Simulation summary

Q: What does r²SCAN give for an In atom (bonded to 5 O; to 4 O without the defect; 1.99 Å from the defect) at an O vacancy (charge +2; the missing O was bonded to 1 In and 2 Ga; nearest metals Ga at 1.9 Å, In at 2.0 Å, Ga at 2.2 Å, In at 2.9 Å and Ga at 3.6 Å) in amorphous multicomponent oxide with In, Ga and Zn cations in a mole ratio of 2:3:1 (remark: such values missed their lab check, which had only other elements; a learned potential made the glass; includes a lasting rearrangement of the glass; the sign means little, as η is near 1)?
A: The quadrupole coupling constant C_Q of ¹¹⁵In is 201 MHz and the electric field gradient asymmetry parameter is 0.91.

Task: estimate the r²SCAN result for an In atom (bonded to 5 O at 2.02 to 2.21 Å) in amorphous In-Zn oxide (In:Zn = 2:1) (defect-free, quenched sample 6) (remark: such values missed their lab check, which had only other elements; a learned potential made the glass).
Answer: quadrupole coupling constant C_Q of ¹¹⁵In 168 MHz and electric field gradient asymmetry parameter 0.74